titanium disilicide [Fddd, orthorhombic], phosphorus in an interstitial position, kick-out configuration with P on the Si site, in equilibrium with 1 bar P2, provided no compound precipitates; r2SCAN (remark: not checked against measurements; the lowest interstitial has a host atom off its site, which may take a high barrier to reach; in the undisturbed crystal it would dissolve less, bind to vacancies more strongly and perhaps move faster); log10 of the solubility in P atoms per host atom (100 °C): -18.5; log10 of the solubility in P atoms per host atom (400 °C): -12.0; log10 of the solubility in P atoms per host atom (800 °C): -8.9
iridium monosilicide [Pnma, orthorhombic], phosphorus in an interstitial position, kick-out configuration with P on the Si site, in equilibrium with 1 bar P2, provided no compound precipitates; RPBE on rescaled r2SCAN geometries (remark: not checked against measurements; the lowest interstitial has a host atom off its site, which may take a high barrier to reach; in the undisturbed crystal it would dissolve less, bind to vacancies more strongly and perhaps move faster); log10 of the solubility in P atoms per host atom (100 °C): -22.9; log10 of the solubility in P atoms per host atom (400 °C): -14.7; log10 of the solubility in P atoms per host atom (800 °C): -10.8
Ni [Fm-3m], interstitial P, ferromagnetic, under 1 bar of P2, if no compound forms; r2SCAN on rescaled RPBE geometries (remark: not checked against measurements; this functional tends to overestimate metals' moments); log10 of the solubility in P atoms per host atom (100 °C): -16.9; log10 of the solubility in P atoms per host atom (400 °C): -11.6; log10 of the solubility in P atoms per host atom (800 °C): -9.1